First-principles data

r2SCAN predicts that FeCo2Ni (I4/mmm) (on the lattice of FePt2Ni) has a density of states within about 0.2 eV of the Fermi level of 0.918 states/eV per atom, a mean Fermi velocity of 3.413 10⁵ m/s, a spin polarisation near the Fermi level of -68.30 % and a largest spin moment on one atom of 3.148 μB.
LAK gives Mo2WTaC4 (P3m1, trigonal) a density of states within about 0.2 eV of the Fermi level of 0.317 states/eV per atom.
r2SCAN gives RuVTa6 (I4/mmm, tetragonal) a density of states within about 0.2 eV of the Fermi level of 0.923 states/eV per atom.
LDA predicts that Zn2IrY3 (P4/mmm, tetragonal) has a density of states within about 0.2 eV of the Fermi level of 0.729 states/eV per atom.
r2SCAN predicts that Zr3Co2Cu3 (P-62m) (-1.5% uniaxial strain along [0001]) has a density of states within about 0.2 eV of the Fermi level of 0.803 states/eV per atom, an energy relative to the unstrained cell of 0.852 meV/atom and a uniaxial stress, positive in tension of -1.566 GPa.
HSE12s predicts that PtTaNbTe6 (Cm) has a density of states within about 0.2 eV of the Fermi level of 0.205 states/eV per atom.
r2SCAN-L predicts that Si2C3 (Imm2, orthorhombic) has a density of states within about 0.2 eV of the Fermi level of 0.129 states/eV per atom.
LDA gives SnInMgSb (P4mm, tetragonal) (remark: doubtful) a density of states within about 0.2 eV of the Fermi level of 0.421 states/eV per atom and a mean Fermi velocity of 9.083 10⁵ m/s.
rev-vdW-DF2 predicts that Ga4HfZr (P6/mmm, hexagonal) has a density of states within about 0.2 eV of the Fermi level of 0.179 states/eV per atom.
r2SCAN predicts that WC (P4/nmm) (+2.25% biaxial strain in the (100) plane) has a density of states within about 0.2 eV of the Fermi level of 0.455 states/eV per atom, a mean Fermi velocity of 7.521 10⁵ m/s, an energy relative to the unstrained cell of 19.53 meV/atom and a mean in-plane stress, positive in tension of 13.26 GPa.
PBEsol predicts that GaCu2AuS4 (I-42m, tetragonal) ((001) plane strained biaxially by +1%) has a density of states within about 0.2 eV of the Fermi level of 0.631 states/eV per atom, an energy relative to the unstrained cell of 0.739 meV/atom and a mean in-plane stress, positive in tension of 0.636 GPa.
r2SCAN gives Ru4Ta (I4/m, tetragonal) a density of states within about 0.2 eV of the Fermi level of 0.928 states/eV per atom.
optB88-vdW gives Fe2YLaCGe2 (Cm, monoclinic) (+1% axial strain in the [100] direction) a density of states within about 0.2 eV of the Fermi level of 0.559 states/eV per atom.
PBEsol gives RhLi2O3 (Immm, orthorhombic) a density of states within about 0.2 eV of the Fermi level of 0.481 states/eV per atom.
optB88-vdW gives Sc4BAs2 (I4/mmm, tetragonal) a density of states within about 0.2 eV of the Fermi level of 0.638 states/eV per atom.
HSE06 predicts that MgPd5Zn2 (I4/mmm) has a density of states within about 0.2 eV of the Fermi level of 0.160 states/eV per atom.